Calculated properties

## Zn5Mg2O7 [Imm2], Imm2 ordering, 29% unlike pairs
MACE-MPA-0 (machine-learned potential) results
lowest optical-branch frequency at the BZ center (negative for an imaginary mode): 59.04 1/cm